Relaxed structures from a DFT study of an O vacancy near the interface of Al2O3 on Si(001)

They can include metastable forms and reference structures, such as a clean host or a free molecule. Learned potentials proposed many of the starting structures, and made any amorphous part.

A periodic cell (Al54H4O92Si104, charge +1, net moment 1 μB), relaxed in r2SCAN:
254
Lattice="10.8885 0 0 0 10.8885 0 0.0498 0.3116 31.9149" pbc="T T T"
O 4.048 7.091 0.1
Si 0.253 5.3 0.507
Si 5.128 5.933 0.549
Si 6.015 10.427 0.505
Si 8.369 2.574 0.561
Si 7.743 8.761 0.641
Si 10.696 0.425 0.688
Si 2.574 3.205 0.67
Si 3.054 8.254 0.706
Si 1.391 6.963 1.798
Si 6.868 1.335 1.851
Si 1.44 1.557 1.935
Si 9.583 4.163 1.863
Si 6.818 6.979 1.854
Si 9.495 9.689 1.892
Si 4.111 4.345 1.976
Si 4.315 9.679 1.998
Si 2.844 0.161 3.225
Si 5.514 2.839 3.153
Si 8.219 5.585 3.16
Si 0.04 8.307 3.173
Si 0.016 2.852 3.315
Si 2.711 5.659 3.307
Si 8.209 0.132 3.356
Si 5.544 8.271 3.378
Si 6.862 4.215 4.54
Si 1.421 9.675 4.545
Si 4.155 1.537 4.599
Si 1.386 4.246 4.64
Si 9.563 6.953 4.564
Si 9.572 1.499 4.68
Si 4.107 6.957 4.673
Si 6.881 9.641 4.714
Si 5.494 5.557 5.947
Si 0.074 0.121 5.963
Si 5.487 0.157 5.992
Si 2.77 2.873 5.967
Si 8.195 2.887 5.977
Si 0.023 5.608 5.974
Si 2.748 8.336 5.978
Si 8.246 8.278 6.015
Si 1.413 1.496 7.333
Si 4.134 4.223 7.324
Si 9.559 4.241 7.341
Si 6.846 6.917 7.337
Si 1.398 6.964 7.34
Si 4.11 9.681 7.345
Si 9.608 9.663 7.341
Si 6.85 1.517 7.353
Si 2.752 0.135 8.712
Si 8.233 0.139 8.688
Si 0.031 2.855 8.686
Si 5.477 2.878 8.699
Si 2.776 5.587 8.679
Si 8.205 5.582 8.716
Si 0.053 8.318 8.713
Si 5.48 8.299 8.686
Si 4.118 1.505 10.039
Si 1.4 4.226 10.029
Si 6.863 9.66 10.037
Si 9.568 1.498 10.087
Si 6.846 4.219 10.072
Si 4.131 6.933 10.067
Si 9.563 6.974 10.054
Si 1.391 9.668 10.096
Si 5.517 0.167 11.366
Si 2.738 2.841 11.386
Si 8.173 2.844 11.445
Si 0.038 5.603 11.373
Si 5.529 5.601 11.442
Si 2.754 8.282 11.423
Si 8.204 8.312 11.439
Si 0.021 0.13 11.476
Si 4.154 4.167 12.695
Si 9.535 4.279 12.716
Si 4.175 9.675 12.673
Si 1.393 1.511 12.809
Si 6.826 1.467 12.843
Si 1.37 6.923 12.788
Si 6.894 6.955 12.856
Si 9.51 9.671 12.856
Si 2.812 5.507 14.011
Si 10.833 2.928 14.069
Si 5.513 8.407 14.104
Si 2.839 10.975 14.057
Si 5.439 2.846 14.166
Si 8.261 5.559 14.232
Si 10.861 8.265 14.175
Si 8.14 11.019 14.291
Si 4.13 6.964 15.266
Si 1.437 4.181 15.373
Si 1.42 9.666 15.374
Si 9.486 1.645 15.539
Si 6.81 4.183 15.539
Si 4.082 1.456 15.553
Si 9.576 6.931 15.695
Si 6.746 9.66 15.727
Si 0.454 0.599 16.431
Si 2.16 2.273 16.584
Si 5.655 5.88 16.647
Si 2.655 8.132 16.624
Si 0.507 5.802 16.752
Si 7.928 2.716 17.046
Si 7.935 8.067 17.041
Si 5.558 0.409 17.093
O 1.559 7.011 17.198
O 6.816 6.868 17.333
O 6.921 1.378 17.515
H 4.847 5.334 17.756
O 3.577 8.726 17.803
H 0.151 0.292 17.859
O 0.421 5.027 18.199
O 2.239 2.343 18.256
O 8.463 8.715 18.424
O 8.248 3.319 18.494
O 5.167 0.359 18.752
Al 1.092 3.635 19.219
Al 1.608 0.861 19.287
O 1.511 10.035 19.302
Al 6.983 0.88 19.392
O 2.535 4.691 19.547
Al 3.719 8.285 19.46
O 8.75 0.59 19.554
O 0.325 2.076 19.623
O 5.418 7.632 19.602
Al 1.171 6.057 19.707
O 5.482 4.678 19.828
O 7.93 5.623 19.845
Al 8.617 9.632 19.927
Al 6.274 6.181 19.985
O 2.246 7.483 20.024
Al 7.564 3.793 20.131
O 10.693 7.201 20.067
O 6.566 2.271 20.342
Al 0.851 8.775 20.339
Al 4.418 0.199 20.436
O 6.886 10.182 20.369
Al 9.784 1.638 20.515
Al 3.931 4.433 20.536
O 2.865 1.038 20.562
O 0.322 4.686 20.567
Al 9.119 6.65 20.672
O 4.27 9.393 20.739
O 10.148 9.579 20.787
Al 6.016 8.701 20.989
O 9.057 3.151 21.149
O 8.068 8.11 21.1
O 4.152 3.058 21.622
O 6.118 6.616 21.765
O 10.588 0.887 21.894
O 5.175 0.74 21.969
O 3.412 5.49 21.973
Al 2.855 1.934 22.08
Al 5.849 2.499 22.075
O 6.926 4.054 22.062
Al 10.428 4.459 22.104
O 1.367 9.239 22.125
O 9.089 5.712 22.215
O 1.522 3.113 22.304
Al 10.599 10.02 22.479
Al 4.67 6.432 22.73
O 6.221 9.14 22.761
O 7.36 1.671 22.921
Al 2.164 4.645 22.936
Al 8.214 8.449 22.895
Al 6.659 10.938 22.905
Al 8.328 3.115 22.953
O 0.712 5.606 23.053
Al 7.245 5.58 23.084
O 10.009 8.334 23.218
O 8.374 10.233 23.219
Al 0.375 1.773 23.263
O 4.001 7.917 23.262
O 2.088 1.039 23.439
O 10.099 3.138 23.413
Al 2.446 8.707 23.366
O 5.264 2.714 23.989
O 5.509 5.556 23.98
Al 10.906 6.987 23.959
O 7.669 7.151 23.959
Al 5.013 9.162 24.247
O 10.715 11.011 24.226
O 7.997 4.349 24.288
O 2.985 4.126 24.389
O 5.739 10.835 24.521
O 1.48 7.843 24.579
O 3.251 9.783 24.593
Al 4.744 4.209 24.695
Al 9.103 10.561 24.825
Al 2.246 0.308 25.064
Al 5.041 1.416 25.119
O 10.259 6.163 25.371
Al 8.881 5.063 25.596
Al 7.406 7.689 25.646
O 5.71 8.284 25.638
O 3.351 1.577 25.707
O 8.525 9.104 25.679
Al 2.417 3.313 25.955
O 8.546 0.678 26.17
Al 1.966 8.374 26.231
O 7.715 6.091 26.431
O 1.443 10.198 26.393
O 4.41 4.3 26.477
O 1.89 5.018 26.531
O 5.819 2.005 26.599
O 9.883 4.212 26.808
O 3.466 7.471 26.777
Al 0.286 5.729 26.938
Al 3.415 5.745 27.14
Al 7.332 1.387 27.18
O 0.777 7.51 27.208
Al 5.191 8.125 27.409
Al 8.218 9.758 27.365
O 7.256 8.275 27.666
Al 0.417 10.842 27.748
O 2.757 2.944 27.826
Al 4.715 2.863 27.751
O 9.935 9.712 27.934
Al 9.67 2.965 27.994
O 7.946 2.666 28.17
O 5.618 6.524 28.221
Al 7.616 6.571 28.158
O 7.053 10.89 28.208
O 10.606 1.498 28.327
O 4.695 9.438 28.37
O 9.438 6.857 28.508
Al 10.616 8.124 28.501
O 0.529 5.199 28.696
O 4.418 1.346 28.81
O 3.317 5.307 28.915
O 1.801 10.919 28.917
Al 2.686 1.536 28.988
O 5.6 3.796 28.979
Al 1.916 4.209 29.05
Al 5.458 10.752 29.141
O 7.949 5.226 29.295
Al 7.286 3.636 29.549
Al 5.017 5.423 29.455
Al 9.806 5.393 29.624
O 9.891 3.501 29.68
O 1.615 2.651 29.945
O 0.55 8.579 29.888
Al 10.811 2.048 30.205
Al 1.4 9.929 30.383
O 5.728 10.918 30.845
O 0.379 0.401 31.028
O 5.584 5.585 31.047
O 7.538 3.152 31.162
O 10.299 6.02 31.154
H 8.206 8.697 31.167
H 3.456 2.908 31.504
O 2.649 9.605 31.472
O 9.781 1.969 31.877
O 1.529 4.578 31.877

A periodic cell (Al54H4O92Si104, charge +2), relaxed in r2SCAN:
254
Lattice="10.8885 0 0 0 10.8885 0 0.0498 0.3116 31.9149" pbc="T T T"
O 4.07 7.123 0.079
Si 0.226 5.345 0.51
Si 5.169 5.985 0.536
Si 6.066 10.403 0.528
Si 8.367 2.569 0.558
Si 2.606 3.231 0.614
Si 10.686 0.422 0.663
Si 3.088 8.287 0.705
Si 7.79 8.753 0.659
Si 1.419 6.982 1.782
Si 6.882 1.332 1.859
Si 1.446 1.578 1.878
Si 9.614 4.133 1.865
Si 4.129 4.377 1.934
Si 6.852 6.986 1.868
Si 9.522 9.696 1.909
Si 4.349 9.685 2.013
Si 5.514 2.844 3.131
Si 2.86 0.183 3.195
Si 8.249 5.578 3.154
Si 0.06 8.307 3.175
Si 0.047 2.841 3.314
Si 2.723 5.659 3.29
Si 8.224 0.134 3.364
Si 5.568 8.27 3.39
Si 6.875 4.211 4.523
Si 1.444 9.686 4.528
Si 4.163 1.546 4.587
Si 1.407 4.246 4.633
Si 9.582 6.95 4.562
Si 9.592 1.494 4.68
Si 4.122 6.954 4.665
Si 6.899 9.643 4.721
Si 5.509 5.552 5.936
Si 0.091 0.115 5.959
Si 5.496 0.16 5.983
Si 2.784 2.873 5.963
Si 8.207 2.884 5.966
Si 0.039 5.604 5.968
Si 2.764 8.34 5.965
Si 8.262 8.273 6.014
Si 1.426 1.492 7.326
Si 6.862 1.515 7.344
Si 4.15 4.22 7.318
Si 9.569 4.237 7.332
Si 6.857 6.911 7.33
Si 1.413 6.965 7.329
Si 4.124 9.679 7.336
Si 9.624 9.657 7.337
Si 2.762 0.129 8.704
Si 8.242 0.132 8.679
Si 0.038 2.848 8.677
Si 5.487 2.871 8.692
Si 2.788 5.584 8.668
Si 8.215 5.575 8.708
Si 0.065 8.311 8.707
Si 5.49 8.294 8.677
Si 4.128 1.496 10.031
Si 1.409 4.219 10.017
Si 9.571 6.967 10.046
Si 6.873 9.652 10.029
Si 9.575 1.489 10.079
Si 6.856 4.212 10.063
Si 4.14 6.928 10.059
Si 1.4 9.662 10.089
Si 5.524 0.155 11.359
Si 2.743 2.829 11.375
Si 8.177 2.831 11.435
Si 0.043 5.592 11.362
Si 5.537 5.593 11.432
Si 2.759 8.274 11.415
Si 8.211 8.303 11.432
Si 0.026 0.119 11.469
Si 4.163 4.154 12.68
Si 9.537 4.265 12.702
Si 4.178 9.666 12.666
Si 1.397 1.5 12.801
Si 6.832 1.454 12.836
Si 1.373 6.913 12.776
Si 6.9 6.946 12.847
Si 9.517 9.66 12.852
Si 2.816 5.492 13.989
Si 10.83 2.914 14.058
Si 5.515 8.394 14.095
Si 2.84 10.964 14.052
Si 5.443 2.831 14.155
Si 8.263 5.543 14.219
Si 10.864 8.248 14.17
Si 8.144 11.005 14.287
Si 4.133 6.941 15.247
Si 1.436 4.173 15.349
Si 1.425 9.646 15.371
Si 4.085 1.446 15.545
Si 9.485 1.635 15.539
Si 6.812 4.169 15.527
Si 9.578 6.904 15.687
Si 6.746 9.644 15.721
Si 0.459 0.585 16.416
Si 2.151 2.268 16.553
Si 5.646 5.852 16.638
Si 2.666 8.106 16.609
Si 0.515 5.779 16.748
Si 7.929 2.715 17.045
Si 7.923 8.03 17.02
Si 5.56 0.4 17.081
O 1.562 6.993 17.192
O 6.803 6.837 17.335
O 6.919 1.378 17.512
H 4.832 5.305 17.745
O 3.615 8.69 17.774
H 0.178 0.319 17.864
O 2.177 2.335 18.231
O 0.447 4.991 18.195
O 8.458 8.666 18.408
O 8.242 3.32 18.499
O 5.162 0.361 18.74
Al 1.627 0.828 19.25
Al 1.087 3.585 19.23
O 1.602 9.995 19.262
Al 6.97 0.889 19.379
Al 3.739 8.283 19.438
O 8.737 0.588 19.541
O 2.535 4.639 19.578
O 5.437 7.64 19.612
O 0.357 2.013 19.734
Al 1.186 6.005 19.695
O 5.501 4.686 19.85
O 7.946 5.633 19.876
Al 8.595 9.625 19.868
Al 6.29 6.192 19.991
O 2.274 7.438 19.976
Al 7.561 3.796 20.136
O 10.718 7.162 20.067
Al 0.898 8.715 20.233
O 6.876 10.17 20.322
O 6.566 2.273 20.351
Al 4.434 11.078 20.427
O 2.893 1.047 20.509
Al 9.756 1.605 20.541
Al 3.946 4.43 20.547
O 0.309 4.646 20.559
O 10.188 9.561 20.626
Al 9.129 6.674 20.689
O 4.269 9.385 20.745
Al 6.016 8.72 20.997
O 8.099 8.152 21.132
O 9.051 3.135 21.17
O 4.152 3.058 21.64
O 6.142 6.645 21.784
O 5.175 0.738 21.973
O 10.432 0.784 21.989
Al 2.854 1.912 22.041
O 3.434 5.495 21.985
Al 5.847 2.498 22.078
O 6.928 4.066 22.088
Al 10.426 4.459 22.1
O 1.358 9.166 22.059
O 9.106 5.742 22.246
O 1.532 3.107 22.338
Al 10.598 9.891 22.3
Al 4.686 6.446 22.738
O 6.244 9.171 22.785
O 7.331 1.693 22.946
Al 2.178 4.651 22.945
Al 8.164 8.522 22.931
Al 8.321 3.12 22.982
O 0.718 5.608 23.026
Al 6.627 10.974 23.006
Al 7.266 5.608 23.095
Al 0.36 1.765 23.201
O 9.995 8.379 23.206
O 2.02 0.936 23.273
O 3.995 7.928 23.272
Al 2.414 8.675 23.347
O 10.11 3.142 23.413
O 8.375 10.278 23.372
Al 10.867 6.963 23.933
O 5.211 2.705 24.043
O 5.536 5.587 23.998
O 7.689 7.201 24.001
O 8.004 4.371 24.306
Al 4.933 9.184 24.275
O 2.984 4.193 24.424
O 10.862 0.397 24.542
O 5.6 10.855 24.541
O 1.418 7.839 24.556
O 3.133 9.79 24.576
Al 4.767 4.241 24.705
Al 9.14 10.701 24.939
Al 1.943 11.125 24.953
Al 4.789 1.4 25.121
O 10.289 6.123 25.372
O 3.018 1.629 25.531
Al 8.898 5.069 25.61
Al 7.363 7.741 25.666
O 5.659 8.306 25.667
O 8.446 9.231 25.846
O 8.525 1.013 26.037
Al 2.688 3.459 26.089
Al 1.864 8.346 26.23
O 7.737 6.133 26.439
O 1.352 10.123 26.442
O 4.383 4.254 26.497
O 5.607 1.856 26.647
O 1.931 5.015 26.623
O 9.888 4.204 26.841
O 3.345 7.497 26.785
Al 0.327 5.67 26.988
Al 7.229 1.359 27.102
O 0.69 7.47 27.221
Al 3.461 5.787 27.343
Al 5.037 8.11 27.405
Al 8.152 9.611 27.591
O 2.842 2.763 27.746
O 7.115 8.178 27.8
Al 0.38 10.782 27.806
Al 4.672 2.77 27.877
Al 9.564 2.893 27.945
O 7.827 2.641 28.141
O 5.204 6.409 28.096
O 9.886 9.667 28.085
Al 7.692 6.548 28.157
O 7.032 10.865 28.182
O 10.546 1.458 28.298
O 4.649 9.431 28.402
O 9.377 6.903 28.635
Al 10.643 8.074 28.587
O 0.472 5.279 28.815
O 1.771 10.934 28.94
O 4.389 1.32 29.007
Al 2.638 1.571 29.018
O 5.545 3.778 29.038
O 3.2 5.216 29.125
Al 5.423 10.728 29.187
O 7.879 5.194 29.257
Al 4.931 5.382 29.519
O 9.811 3.467 29.632
Al 7.237 3.598 29.553
Al 9.715 5.365 29.644
Al 1.712 4.481 29.759
O 1.53 2.669 29.946
O 0.668 8.513 29.919
Al 10.746 2.003 30.153
Al 1.429 9.928 30.397
O 5.827 10.844 30.859
O 0.332 0.362 31.003
O 5.652 5.668 31.025
O 7.521 3.182 31.177
O 10.217 5.991 31.179
H 8.245 8.695 31.18
H 3.468 2.971 31.415
O 2.679 9.671 31.501
O 1.579 4.664 31.65
O 9.758 1.954 31.844

A periodic cell (Al54H4O92Si104, charge +2), relaxed in r2SCAN:
254
Lattice="10.8885 0 0 0 10.8885 0 0.0498 0.3116 31.9149" pbc="T T T"
O 4.09 7.124 0.07
Si 8.383 2.568 0.546
Si 0.242 5.346 0.501
Si 5.187 5.983 0.525
Si 6.084 10.409 0.514
Si 2.622 3.233 0.609
Si 10.705 0.422 0.663
Si 3.107 8.287 0.695
Si 7.807 8.759 0.65
Si 1.436 6.987 1.772
Si 6.897 1.337 1.851
Si 1.462 1.584 1.875
Si 9.628 4.137 1.854
Si 4.145 4.382 1.928
Si 6.868 6.99 1.857
Si 9.537 9.7 1.905
Si 4.366 9.692 2
Si 5.532 2.851 3.125
Si 8.267 5.586 3.146
Si 2.88 0.19 3.188
Si 0.079 8.313 3.168
Si 0.063 2.849 3.308
Si 2.741 5.668 3.284
Si 8.241 0.142 3.358
Si 5.586 8.279 3.379
Si 6.891 4.221 4.517
Si 1.461 9.696 4.521
Si 4.181 1.555 4.581
Si 1.422 4.256 4.627
Si 9.599 6.959 4.556
Si 9.608 1.505 4.675
Si 4.139 6.966 4.657
Si 6.915 9.652 4.714
Si 5.526 5.564 5.93
Si 0.109 0.126 5.953
Si 5.514 0.171 5.977
Si 2.801 2.885 5.957
Si 8.224 2.896 5.961
Si 0.056 5.616 5.963
Si 8.28 8.285 6.007
Si 2.782 8.352 5.96
Si 1.443 1.506 7.321
Si 6.878 1.528 7.339
Si 4.167 4.234 7.312
Si 9.586 4.251 7.327
Si 6.874 6.925 7.324
Si 1.429 6.979 7.324
Si 4.14 9.694 7.332
Si 9.64 9.671 7.331
Si 2.78 0.146 8.701
Si 8.26 0.148 8.674
Si 0.056 2.864 8.673
Si 5.505 2.887 8.687
Si 2.806 5.6 8.664
Si 8.232 5.591 8.704
Si 0.083 8.327 8.703
Si 5.508 8.31 8.673
Si 4.145 1.515 10.028
Si 1.426 4.237 10.014
Si 9.588 6.985 10.042
Si 6.889 9.671 10.025
Si 9.592 1.508 10.075
Si 6.872 4.229 10.059
Si 4.157 6.945 10.055
Si 1.418 9.68 10.085
Si 5.542 0.176 11.355
Si 2.761 2.852 11.374
Si 8.196 2.853 11.432
Si 0.062 5.613 11.36
Si 5.554 5.612 11.428
Si 2.778 8.293 11.412
Si 8.227 8.322 11.428
Si 0.044 0.139 11.464
Si 4.178 4.18 12.682
Si 9.554 4.29 12.701
Si 4.197 9.686 12.663
Si 1.414 1.522 12.797
Si 6.849 1.477 12.832
Si 1.39 6.935 12.776
Si 6.915 6.966 12.844
Si 9.534 9.682 12.846
Si 2.834 5.522 13.996
Si 2.857 10.985 14.046
Si 10.85 2.94 14.055
Si 5.533 8.415 14.095
Si 5.462 2.857 14.154
Si 8.28 5.57 14.219
Si 10.878 8.272 14.167
Si 8.163 0.14 14.281
Si 4.146 6.976 15.261
Si 1.453 4.199 15.351
Si 1.439 9.672 15.365
Si 4.1 1.47 15.537
Si 9.503 1.659 15.53
Si 6.829 4.198 15.527
Si 9.591 6.937 15.69
Si 6.769 9.665 15.716
Si 0.478 0.615 16.409
Si 2.172 2.294 16.555
Si 5.665 5.883 16.642
Si 2.669 8.139 16.622
Si 0.524 5.808 16.743
Si 7.945 2.734 17.036
Si 7.941 8.064 17.04
Si 5.578 0.419 17.064
O 1.574 7.018 17.201
O 6.818 6.87 17.346
O 6.931 1.399 17.495
H 4.85 5.332 17.745
H 0.191 0.335 17.85
O 3.585 8.736 17.806
O 2.214 2.363 18.231
O 0.441 5.027 18.19
O 8.464 8.701 18.433
O 8.257 3.324 18.497
O 5.191 0.363 18.727
Al 1.109 3.632 19.213
Al 1.62 0.864 19.255
O 1.511 10.04 19.309
Al 6.987 0.896 19.362
O 8.752 0.592 19.517
O 2.552 4.694 19.548
Al 3.723 8.295 19.461
O 5.422 7.646 19.618
O 0.35 2.072 19.674
Al 1.183 6.058 19.688
O 5.522 4.687 19.828
O 7.947 5.643 19.851
Al 8.61 9.647 19.912
Al 6.294 6.204 19.979
O 2.253 7.485 20.022
Al 7.549 3.813 20.12
O 10.7 7.2 20.059
O 6.579 2.272 20.34
Al 0.85 8.768 20.32
Al 4.451 0.204 20.408
O 6.883 10.205 20.362
O 2.91 1.064 20.494
Al 9.759 1.649 20.487
Al 3.958 4.45 20.523
O 0.334 4.686 20.557
Al 9.117 6.692 20.667
O 4.274 9.407 20.743
O 10.139 9.565 20.778
Al 6.021 8.73 20.992
O 8.057 8.141 21.116
O 9.059 3.169 21.153
O 4.188 3.085 21.615
O 6.142 6.618 21.775
O 10.465 0.856 21.91
O 5.147 0.76 21.978
Al 2.929 1.915 22.035
O 3.435 5.5 21.973
Al 5.865 2.505 22.066
O 6.938 4.059 22.079
Al 10.411 4.496 22.075
O 1.347 9.206 22.115
O 9.094 5.756 22.223
O 1.582 3.111 22.271
Al 10.594 9.987 22.464
Al 4.693 6.434 22.733
O 6.226 9.164 22.779
O 7.344 1.683 22.926
Al 2.178 4.654 22.924
Al 8.188 8.491 22.911
Al 8.343 3.107 22.961
O 0.715 5.606 23.029
Al 6.629 10.963 22.975
Al 0.417 1.825 23.081
Al 7.268 5.595 23.078
O 2.039 0.985 23.284
O 4 7.911 23.271
O 9.987 8.352 23.251
O 8.371 10.254 23.329
O 10.146 3.152 23.391
Al 2.421 8.655 23.35
O 5.214 2.693 24.026
O 5.539 5.569 23.992
Al 10.879 6.962 23.95
O 7.671 7.183 23.982
O 8.031 4.358 24.288
Al 4.952 9.171 24.26
O 10.841 11.019 24.317
O 2.977 4.171 24.405
O 5.623 10.845 24.531
O 1.442 7.818 24.569
O 3.155 9.779 24.564
Al 4.762 4.226 24.687
Al 9.133 10.614 24.908
Al 1.979 11.1 24.919
Al 4.812 1.387 25.112
O 10.298 6.117 25.383
O 3.042 1.605 25.533
Al 8.912 5.053 25.603
Al 7.354 7.707 25.644
O 5.661 8.291 25.663
O 8.433 9.185 25.836
O 8.582 0.959 26.013
Al 2.697 3.45 26.08
Al 1.875 8.347 26.233
O 7.741 6.111 26.429
O 1.345 10.145 26.415
O 4.392 4.239 26.479
O 5.646 1.85 26.628
O 1.945 5.01 26.616
O 9.908 4.188 26.832
O 3.352 7.497 26.793
Al 0.343 5.668 26.985
Al 7.272 1.337 27.069
O 0.705 7.472 27.225
Al 3.474 5.781 27.337
Al 5.05 8.1 27.406
Al 8.156 9.582 27.579
O 2.856 2.755 27.735
O 7.115 8.157 27.812
Al 0.385 10.773 27.804
Al 4.692 2.756 27.854
Al 9.59 2.889 27.947
O 7.856 2.62 28.119
O 5.211 6.391 28.083
Al 7.703 6.53 28.147
O 9.892 9.653 28.069
O 7.049 10.851 28.155
O 10.563 1.45 28.297
O 4.663 9.422 28.401
O 9.39 6.889 28.622
Al 10.649 8.067 28.588
O 0.487 5.271 28.809
O 1.783 10.921 28.93
O 4.405 1.308 28.983
Al 2.653 1.559 29.002
O 5.564 3.762 29.019
O 3.215 5.202 29.118
O 7.897 5.174 29.244
Al 5.444 10.722 29.172
Al 7.254 3.577 29.533
Al 4.946 5.364 29.508
O 9.833 3.46 29.631
Al 9.73 5.357 29.638
Al 1.728 4.47 29.752
O 1.551 2.658 29.938
O 0.665 8.514 29.922
Al 10.767 1.996 30.154
Al 1.442 9.922 30.393
O 5.854 10.852 30.843
O 0.353 0.36 31.003
O 5.666 5.66 31.014
O 7.54 3.167 31.16
O 10.23 5.991 31.17
H 8.267 8.702 31.172
H 3.486 2.972 31.412
O 2.701 9.666 31.485
O 1.591 4.661 31.64
O 9.777 1.952 31.841
